{"compound": "Si–H bond of the cluster Si(NH2)3–H (hydrogen-rich nitride/polysilazane model) oxidized by aqueous H2O2", "system": "explicit solvation by 3 extra H2O, etchant conc. 1 M, nonconcerted oxidation, alternate mechanism to the lowest found", "method": "ωB97M-V/C-PCM//B3LYP-D4", "remark": "this method missed its lab check; the vibrations don't confirm a saddle; probably too high, as this functional overestimates saddles with a long O-O bond", "Gibbs energy barrier at 25 °C (largest rise from the reactants or any minimum reached first) [kJ/mol]": 94.5}